When Sc2PdAuGa4 (Amm2) is calculated with r2SCAN, the formation energy is -0.72 eV/atom.
When orthorhombic W11MoO36 (Pmmm, no. 47) is calculated with r2SCAN, the formation energy is -2.24 eV/atom.
We ran r2SCAN on triclinic Gd3AgO6 (P-1, no. 2) and found that its formation energy is -2.86 eV/atom.
We ran r2SCAN on Y2Au4ZnGa3 (P-4m2) and found that its formation energy is -0.65 eV/atom.
When tetragonal LaCoB (P4/nmm, no. 129) is calculated with r2SCAN+rVV10, the formation energy is -0.37 eV/atom.
When YSc2Mg (I4/mmm) is calculated with r2SCAN, the formation energy is 0.00 eV/atom.
We ran r2SCAN on tetragonal La2Rh3AgSb4 (P-4m2, no. 115) and found that its formation energy is -0.85 eV/atom.
When monoclinic Li2Cr2O7·2H2O (Cc, no. 9) is calculated with r2SCAN, the formation energy is -1.64 eV/atom.
When K2CrSnF6 (C2/m) is calculated with r2SCAN+U, the formation energy is -2.70 eV/atom.
When orthorhombic Sc6Mg2Fe (Amm2, no. 38) is calculated with r2SCAN, the formation energy is 0.05 eV/atom.
We ran r2SCAN on orthorhombic HfNiAs (Pnma, no. 62) and found that its formation energy is -0.84 eV/atom.
When monoclinic Rb2La2US6 (C2/m, no. 12) is calculated with r2SCAN+rVV10, the formation energy is -2.06 eV/atom.
We ran r2SCAN+rVV10 on orthorhombic CaSn2Te4 (Cmcm, no. 63) and found that its formation energy is -0.64 eV/atom.
When rhombohedral Na2TlYBr6 (R3, no. 146) is calculated with r2SCAN+rVV10, the formation energy is -1.75 eV/atom.
When hexagonal YIrGe (P-62m, no. 189) is calculated with r2SCAN, the formation energy is -0.98 eV/atom.
When rhombohedral Rb3Ag3MgBr8 (R-3m, no. 166) is calculated with r2SCAN+rVV10, the formation energy is -1.26 eV/atom.
When tetragonal BiF4 (I41/amd, no. 141) is calculated with r2SCAN, the formation energy is -2.15 eV/atom.
We ran r2SCAN on monoclinic NbWMo3 (C2/m, no. 12) and found that its formation energy is -0.05 eV/atom.
We ran r2SCAN on DyMgSn (I4/mmm) and found that its formation energy is -0.67 eV/atom.
When monoclinic Rh4Ir3Zn (C2/m, no. 12) is calculated with r2SCAN, the formation energy is -0.10 eV/atom.
When rhombohedral K2MnU3O11 (R-3c, no. 167) is calculated with r2SCAN+U, the formation energy is -2.98 eV/atom.
We ran r2SCAN on monoclinic La8CoRuRh2 (P2/m, no. 10) and found that its formation energy is -0.36 eV/atom.
We ran r2SCAN on tetragonal Pd3Au (I4/mmm, no. 139) and found that its formation energy is -0.06 eV/atom.
We ran r2SCAN on hexagonal Ti4C3As (P63/mmc, no. 194) and found that its formation energy is -1.00 eV/atom.
When PtCuGa4 (P4/mmm) is calculated with r2SCAN, the formation energy is -0.37 eV/atom.
We ran r2SCAN on hexagonal Sc3CuIn3Si2 (P-62m, no. 189) and found that its formation energy is -0.46 eV/atom.
When triclinic NiPt12O16 (P-1, no. 2) is calculated with r2SCAN+U, the formation energy is -0.68 eV/atom.
We ran r2SCAN+rVV10 on Rb4OI2 (I4/mmm) and found that its formation energy is -1.50 eV/atom.
We ran r2SCAN on Na4In3AsS8 (R-3m) and found that its formation energy is -0.97 eV/atom.
We ran r2SCAN+U on trigonal TlBaUBr6 (P-31c, no. 163) and found that its formation energy is -1.83 eV/atom.
We ran r2SCAN on tetragonal SrAl2Sn2 (I4/mmm, no. 139) and found that its formation energy is -0.24 eV/atom.
When RbKIn2Cl4 (P2/m) is calculated with r2SCAN+rVV10, the formation energy is -1.59 eV/atom.